Computed values

compound & symmetry & theory & result \\
\hline
monoclinic BiBa$_{4}$AsI$_{2}$ & P2/m & r2SCAN+rVV10 shifted to the HSE06 gap & refractive index in the long-wavelength limit 2.50; ε$_{∞}$ 6.27; refractive index at 589 nm 2.83; Δn (long-wavelength limit) 0.038; birefringence at 589 nm 0.094; photon energy hν at the 1 per micron onset of direct absorption 1.53 eV \\
orthorhombic PtFe$_{2}$ & Immm & r²SCAN & mean Bader effective charge Q$_{B}$ of Fe 0.48 e; mean Bader effective charge Q$_{B}$ of Pt -0.96 e \\
tetragonal Ru$_{2}$CoYC & P4/mmm & r²SCAN & bare conduction-electron plasma energy E$_{p}$ 3.36 eV; minimum principal-axis bare plasma energy ħω_p,min 3.29 eV; lowest plasmon frequency 12.76 eV; opaque-surface solar absorptance α$_{sol}$ 48 %; luminous transmittance of a 10 nm thick film 21 %; hyperbolic spectral bandwidth Δ(ħω) 0.00 eV \\
Zr3Ni6Al2 & Im-3m & r²SCAN & average volume per atom 14.2 Å³ per atom \\
Cu2MoO4(SeO3) & P21/c & r2SCAN+rVV10 shifted to the HSE06 gap & refractive index n at 589 nm for polarisation normal to (100) 2.00; refractive index at 589 nm for light polarized along b 2.12; refractive index along the c axis at 589 nm 2.18 \\
monoclinic NpLaBa$_{2}$O$_{6}$ & P2$_{1}$/c & r2SCAN+U & La NQCC (absolute value) 18.6 MHz; highest-frequency La NQR line 3.98 MHz \\
monoclinic C$_{4}$H$_{4}$FN$_{3}$O & P2$_{1}$/c & r2SCAN+rVV10 & ⟨V$_{Bader}$⟩(C) 6.6 Å3; ⟨V$_{Bader}$⟩(H) 3.3 Å3; ⟨V$_{Bader}$⟩(O) 17.9 Å3; ⟨V$_{Bader}$⟩(N) 14.7 Å3; ⟨V$_{Bader}$⟩(F) 14.0 Å3 \\
trigonal ZrFe$_{2}$Ba$_{3}$O$_{8}$ & P$\bar{3}$m1 & r2SCAN+U shifted to the HSE06 gap & refractive index for 589 nm light polarised normal to the c axis 1.98; refractive index along the c axis at 589 nm 2.13 \\
monoclinic InZn$_{2}$Cu & P2$_{1}$/m & r²SCAN & shear modulus G 14.1 GPa; modulus of elasticity 39.9 GPa; negative ratio of transverse to axial strain 0.42; ρ 7.86 g/cm3; bulk modulus −V(∂P/∂V) 80.1 GPa; Ranganathan–Ostoja-Starzewski anisotropy index 12 \\
tetragonal AuNb$_{5}$Ta$_{2}$ & I4/mmm & r²SCAN & formation enthalpy -0.04 eV per atom \\
tetragonal AlGaRh$_{4}$Ni$_{2}$ & P4/mmm & r²SCAN & main component V$_{zz}$ of the EFG tensor at Al -0.05 ×10²¹ V/m²; asymmetry parameter of the electric field gradient at Al 0.00; Al NQCC (absolute value) 0.162 MHz; highest-frequency Al NQR line 0.049 MHz \\
trigonal BiCoP$_{2}$O$_{8}$ & P$\bar{3}$m1 & r2SCAN+U & average volume per atom 12.4 Å³ per atom \\
tetragonal Pd$_{6}$MgSb & P4/mmm & r²SCAN & R(450 nm) 58 %; R(550 nm) 62 %; R(633 nm) 64 %; R(650 nm) 64 % \\
tetragonal Zn$_{9}$Rh$_{2}$La & I4$_{1}$/amd & r²SCAN & mean Bader effective charge Q$_{B}$ of La 1.49 e; mean Bader effective charge Q$_{B}$ of Rh -0.91 e; mean Bader effective charge Q$_{B}$ of Zn 0.04 e \\
tetragonal Sn$_{3}$Pt$_{12}$Cr & P4/mmm & r²SCAN & Cr spin moment magnitude (with SOC) 3.21 μB; total spin magnetic moment with spin-orbit coupling 3.27 μB per formula unit \\
Cs2KCd2Cl7 & I4/mmm & r2SCAN+rVV10 & minimum Cd–Cl interatomic distance 2.57 Å; minimum Cs–Cl interatomic distance 3.44 Å; minimum K–Cl interatomic distance 3.56 Å \\